DFT results

| formula | system | functional | remark | absolute IR intensity A per cell (E-field perpendicular to the surface) [km/mol] |
|---|---|---|---|---|
| OH-terminated α-cristobalite SiO2(101) with 4.9 single Si-OH groups per nm² | band of the umbrella of CH3 bonded to Hf (one mode per cell) at the reacting site after the step O-H* + Hf(MeCp)2Me(OMe) → O-Hf(MeCp)Me(OMe)* + MeCpH, slab model with a cell area of 1.6 nm² | rev-vdW-DF2 | not checked against measurements; the product may have lower forms | 2.1 |